| Crystal | Space group | Case | Method | Remark | ΔE_sub [eV] |
|---|---|---|---|---|---|
| monoclinic MoTiPdS6 | Cm | Sb at the S position (site 4 of 6), 1 in 18 | r2SCAN+D3(BJ)+SOC | doubtful: it includes the strain energy of another functional's geometry | 0.87 |
| cubic Li15Si4 | I-43d | Ge at the Si position, 1 in 8 | DFT (PBEsol) | - | -0.43 |
| ThGeO4 | I41/amd | Ta substituting for Th, 1 in 6 | DFT (PBEsol) | - | 6.15 |
| trigonal Mg4GeSiO8 | P3m1 | Sb at the Mg position (site 2 of 2), 1 in 8 | PET-OMat-S (machine-learned potential) | - | 5.25 |
| GeSb2Se2Te2 | - | Bi at the Te position (site 1 of 2) in a sheet, 1 in 8 | r2SCAN+rVV10 | - | 0.72 |
| NbP | Imm2 | Si substituting for P (site 1 of 2), under -3% of biaxial strain in the (100) plane, 1 in 18 | PET-OMAD-S (machine-learned potential) | - | 1.47 |
| YSc2InN4 | Pmmm | C substituting for N (next to 2 In, 2 Sc and 2 Y), 1 in 16 | DFT (PBEsol) | - | 3.78 |
| TaSSe | - | Cl at the S position in a sheet, 1 in 12 | r2SCAN+rVV10+SOC | doubtful: it includes the strain energy of another functional's geometry | -0.69 |
| orthorhombic GeSiO4 | Cmmm | Ga at the Ge position, under +1.6% of biaxial strain in the (001) plane ({001} on the underlying tetragonal axes), 1 in 4 | PET-MAD-S 1.6 (machine-learned potential) | - | 1.26 |
| rock salt lead(II) telluride | Fm-3m | Se at the Te position, 1 in 16 | DFT (PBEsol) | - | -0.20 |
| trigonal SnPb3Mg2S6 | P3m1 | Te at the S position (site 2 of 6), 1 in 18 | SevenNet-0 (machine-learned potential) | - | 0.69 |
| RuIrO4 | Cmmm | Nb substituting for Ir, 1 in 4 | DFT (r2SCAN) | - | -5.83 |